First-principles data

Within PBE, rhombohedral Cd2SnGeO6 (R3) is found to have a D_calc of 6.718 g/cm^3, an average distance from each atom to its closest neighbor of 2.018 Å, a unit-cell parameter a of 5.379 Å and a c lattice constant of 15.16 Å. Within PBEsol, wurtzite HgTe is found to have a D_calc of 7.866 g/cm^3, an average distance from each atom to its closest neighbor of 2.822 Å, a unit-cell parameter a of 4.603 Å, a c lattice constant of 7.553 Å and a mean Hg-site bond distance (CN = 4) of 2.823 Å. Experimentally, HgTe (F-43m) has a density of 8.17 g/cm³. trigonal YGa4BN6 (P3m1) was studied in PBEsol, where its D_calc equals 5.604 g/cm^3, its average distance from each atom to its closest neighbor equals 1.877 Å, its unit-cell parameter a equals 3.180 Å, its c lattice constant equals 15.66 Å and its mean Y-site bond distance (CN = 4) equals 2.156 Å. Within PBEsol, Zr2CO (P4/mmm) is found to have a D_calc of 7.153 g/cm^3, an average distance from each atom to its closest neighbor of 2.299 Å, a unit-cell parameter a of 3.260 Å, a c lattice constant of 4.598 Å and a mean O-site bond distance (CN = 6) of 2.303 Å. Within PBE, tetragonal Al5Sb3As2 (I-4m2) is found to have a D_calc of 3.933 g/cm^3, an average distance from each atom to its closest neighbor of 2.600 Å, a unit-cell parameter a of 4.273 Å, a c lattice constant of 30.06 Å and a mean Sb-site bond distance (CN = 4) of 2.668 Å. Within r2SCAN, tetragonal RuO2 (I4_1/amd) is found to have a D_calc of 6.149 g/cm^3, an average distance from each atom to its closest neighbor of 1.967 Å, a unit-cell parameter a of 3.821 Å, a c lattice constant of 9.847 Å and a shortest interatomic distance involving Ru of 1.967 Å. In experiments on RuO2 (rutile, P42/mnm), the density is 6.97 g/cm³. Within PBE, orthorhombic In2GaN3 (Imm2) is found to have a D_calc of 6.497 g/cm^3, an average distance from each atom to its closest neighbor of 2.044 Å, a unit-cell parameter a of 3.439 Å, a b-axis length of 10.36 Å, a c lattice constant of 4.898 Å and a mean N-site bond distance (CN = 4) of 2.117 Å. orthorhombic CoFe2 (Cmmm) was studied in LDA, where its D_calc equals 8.927 g/cm^3, its average distance from each atom to its closest neighbor equals 2.393 Å, its unit-cell parameter a equals 3.917 Å, its b-axis length equals 11.77 Å, its c lattice constant equals 2.755 Å and its average distance from the Fe site to its first coordination shell equals 2.529 Å. monoclinic InGaAl2P4 (Cm) was studied in r2SCAN, where its D_calc equals 3.479 g/cm^3, its average distance from each atom to its closest neighbor equals 2.380 Å, its unit-cell parameter a equals 13.07 Å, its b-axis length equals 3.939 Å, its c lattice constant equals 6.823 Å and its β (conventional cell) equals 99.98 °. orthorhombic CdSiO3 (Pmn2_1) was studied in PBE, where its D_calc equals 3.841 g/cm^3, its average distance from each atom to its closest neighbor equals 1.714 Å, its unit-cell parameter a equals 2.980 Å, its b-axis length equals 5.243 Å, its c lattice constant equals 10.43 Å and its mean Cd-site bond distance (CN = 4) equals 2.184 Å. In experiments on CdSiO3 (monoclinic, P21/c), the density is 5.1 g/cm³ (298 K). Within PBE+D3(BJ), rhombohedral PbSiAs2 (R3m) is found to have a D_calc of 5.637 g/cm^3, an average distance from each atom to its closest neighbor of 2.458 Å, a unit-cell parameter a of 3.882 Å, a c lattice constant of 26.07 Å and a mean Si-site bond distance (CN = 4) of 2.430 Å. tetragonal SbVO4 (I-4m2) was studied in PBEsol (remark: not the ground state), where its D_calc equals 5.273 g/cm^3, its average distance from each atom to its closest neighbor equals 1.994 Å, its unit-cell parameter a equals 3.889 Å, its c lattice constant equals 9.858 Å and its mean V-site bond distance (CN = 6) equals 1.993 Å. Experimentally, SbVO4 (P42/mnm) has a density of 5980 kg/m³.